r2SCAN gives InLaGe (No. 63) a states at the Fermi level of 0.36 per eV per atom.

r2SCAN gives NiAgTe (No. 129) a states at the Fermi level of 0.52 per eV per atom.

r2SCAN predicts that TcPuB2 (No. 62) has a states at the Fermi level of 0.45 per eV per atom.

r2SCAN predicts that Ac2IrHg (R-3m) has a states at the Fermi level of 0.82 per eV per atom.

r2SCAN gives Hf3Fe2Zn3 (P-62m) a states at the Fermi level of 0.54 per eV per atom.

r2SCAN predicts that ZnNi3Ca2As4 (No. 115) has a states at the Fermi level of 0.31 per eV per atom.

r2SCAN predicts that NbW6Mo3 (P21/m) has a states at the Fermi level of 0.40 per eV per atom.

r2SCAN gives Ga2Pd4La2Ca (No. 12) a states at the Fermi level of 0.61 per eV per atom.